{"compound": "gas-phase dissociation Cu(NH2)(acac) → Cu(NH2) + acac", "system": "acac: acetylacetonato", "method": "PBE0-D3(BJ)//ωB97X-D3(BJ)", "remark": "not checked against measurements", "D_0 [eV]": 3.32}
{"compound": "a-Ga-Zn-O (cation ratio Ga:Zn = 1:2)", "system": "O atom (bonded to 2 Ga and 1 Zn at 1.86 to 2.00 Å), defect-free, quenched sample 1", "method": "DFT-r2SCAN", "remark": "such values missed their lab check; a learned potential made the glass", "¹⁷O quadrupolar coupling constant C_Q [MHz]": 5.01, "EFG asymmetry parameter η": 0.42}
{"compound": "near-interface Si_C defect in SiO2/4H-SiC(11-20)", "system": "2.0 Å into the 4H-SiC from interface 2, at a site bonded to 4 Si", "method": "DFT-r2SCAN", "remark": "one site in one model; includes a wider rearrangement of the stack; not converged with the cell's size; its depth differs with its charge; the same calculation in HSE06 missed its lab check", "+2/0 trap level above the valence band edge of 4H-SiC [eV]": 0.61}
{"compound": "isolated neutral Zr–Sn atom pair", "system": "lowest electronic state found, relative to the separate atoms", "method": "scalar-relativistic LDA", "remark": "not checked against measurements", "interaction energy ΔE_int at 0.3 Å [eV]": 11630.9, "interaction energy ΔE_int at 0.35 Å [eV]": 7984.6, "interaction energy ΔE_int at 0.4 Å [eV]": 5490.2, "interaction energy ΔE_int at 0.45 Å [eV]": 3902.3, "interaction energy ΔE_int at 0.5 Å [eV]": 2876.8, "interaction energy ΔE_int at 0.6 Å [eV]": 1661.2}